Crystal; Symmetry; Method; Remark; Result
tetragonal Mg8AgBe7Si16P32; I-4, tetragonal; r2SCAN; the magnetic order is undecided; "largest atomic moment 0.09 μB; magnetisation 0.01 T"
monoclinic HgAu2GeSeS3; Cm, monoclinic; r2SCAN; -; volume 24.4 Å³ per atom
monoclinic Ag2PdF5; C2/c, monoclinic; r2SCAN; -; "density 6.05 g/cm³; energy above competing phases -3 meV/atom; cohesive energy 3.15 eV/atom"
CaMgAl; Imma; r2SCAN+rVV10; 74% if the elements aren't told apart; share of the equilibrium shape on its main form of face 27 %